DFT results

substitutional carbon on the silicon site in the vicinity of the polar-face 4H-SiC/SiO₂ interface, 2.1 Å into amorphous SiO₂ from interface 1 (Si face, (0001), of 4H-SiC), site bonded to 4 O by HISS (remark: one site in one model; shallow levels aren't counted; includes a wider rearrangement of the stack) → stable charge across the gap of 4H-SiC 0.00 e